{"compound": "Bi2MnPdO6", "space_group": "R3", "method": "r2SCAN+U", "elastic tensor component C11 [GPa]": 196, "elastic tensor component C12 [GPa]": 120, "elastic tensor component C13 [GPa]": 66.9, "elastic tensor component C33 [GPa]": 131, "elastic tensor component C44 [GPa]": 53.0, "elastic tensor component C14 [GPa]": 4.0}
{"compound": "Sc4W2Al3C3", "space_group": "C2/c", "method": "r2SCAN", "N(E_F) [per eV per atom]": 0.40}
{"compound": "Ti2NbMo5", "space_group": "I4/mmm", "method": "r2SCAN", "d_NN(Mo–Mo) [Å]": 2.74, "shortest Nb–Mo bond length [Å]": 2.74, "shortest Ti–Mo bond length [Å]": 2.74}
{"compound": "CsLu3Cu2Te6", "space_group": "C2/m", "method": "r2SCAN+rVV10", "magnitude of C_Q(Cu) [MHz]": 6.35, "highest Cu NQR frequency [MHz]": 3.42}